Al3BPAsSb2 (space group Amm2) | r²SCAN (remark: without LO-TO splitting) | maximum zone-center phonon frequency (no LO-TO splitting) 550 cm-1
InAl4NAs4 (space group R3m) | GFN1-xTB (tight binding) (remark: without LO-TO splitting) | maximum zone-center phonon frequency (no LO-TO splitting) 567 cm-1